DFT results

1. Ga$_4$Zn$_3$AgY$_2$ (space group P$\bar{4}$m2, no. 115): r2SCAN meta-GGA interband imaginary permittivity ε″ at 0.5 eV 47, interband imaginary permittivity ε″ at 0.75 eV 42, interband imaginary permittivity ε″ at 1 eV 32, interband imaginary permittivity ε″ at 1.25 eV 23, interband imaginary permittivity ε″ at 1.5 eV 29, interband imaginary permittivity ε″ at 2 eV 22
2. IrK$_3$O$_3$ (space group P6$_3$/mmc, no. 194): r2SCAN meta-GGA d$_{NN}$(Ir–O) 1.85 angstrom, d$_{NN}$(K–O) 2.65 angstrom
3. Sc4Ru5In (space group P4/mmm): r2SCAN meta-GGA average volume per atom 16.3 A^3/atom
4. LaNiPdSbAs (space group P4/nmm): r2SCAN meta-GGA unscreened free-carrier plasma energy ħω_p 3.62 eV, lowest unscreened intraband plasma energy over electric-field directions 3.35 eV, lowest bulk plasmon energy 14.31 eV, solar absorptivity of the opaque material 47 %, luminous transmittance of a 10 nm thick film 31 %, width of the energy range where the principal components of Re ε differ in sign 0.00 eV
5. Ni$_7$P$_6$O$_{24}$ (space group C2/m, no. 12): r2SCAN+U Ni 3d electron count per atom (filled states) 8.1, occupied Ni 3d band centre relative to the VBM -2.98 eV, P 3p electron count per atom (filled states) 1.0, occupied P 3p band centre relative to the VBM -5.43 eV, O 2p electron count per atom (filled states) 5.0, occupied O 2p band centre relative to the VBM -3.42 eV
6. BiCm$_3$Sn$_4$O$_{14}$ (space group R$\bar{3}$m, no. 166): r2SCAN meta-GGA m* of holes parallel to the (001) plane 2.5 mₑ, m$_h$* along c 2.8 mₑ
7. Al$_3$PdY$_2$ (space group P6$_3$/mmc, no. 194): r2SCAN meta-GGA V$_{zz}$ at the Y nucleus 3.27 ×10²¹ V/m², EFG asymmetry parameter η at the Y site 0.00, V$_{zz}$ at the Pd nucleus 0.69 ×10²¹ V/m², EFG asymmetry parameter η at the Pd site 0.00, absolute value of the nuclear quadrupole coupling constant of palladium 11.0 MHz, highest NQR transition frequency for Pd 3.30 MHz
8. AgCu$_2$Y$_3$ (space group P4/mmm, no. 123): r2SCAN meta-GGA reflectivity for light of wavelength 450 nm 35 %, reflectivity for light of wavelength 550 nm 39 %, reflectivity for light of wavelength 633 nm 50 %, reflectivity for light of wavelength 650 nm 53 %
9. MgNb4Ru5 (space group P4/mmm): r2SCAN meta-GGA V$_{zz}$ at the Mg nucleus -0.27 ×10²¹ V/m², EFG asymmetry parameter η at the Mg site 0.00, absolute value of the nuclear quadrupole coupling constant of magnesium 1.30 MHz, highest NQR transition frequency for Mg 0.389 MHz
10. Ga$_2$ZnMg$_4$ (space group Cmcm, no. 63): r2SCAN meta-GGA ρλ figure of merit along the worst transport axis 16.1 ×10⁻¹⁶ Ω m²
11. TiTl$_2$I$_4$Cl$_2$ (space group C2/m, no. 12): r2SCAN+rVV10 average volume per atom 33.3 A^3/atom
12. Ga$_4$Pt$_3$RuLa$_2$ (space group P$\bar{4}$m2, no. 115): r2SCAN meta-GGA d$_{NN}$(Pt–Ga) 2.51 angstrom, d$_{NN}$(Ru–Ga) 2.51 angstrom, d$_{NN}$(La–Ru) 3.28 angstrom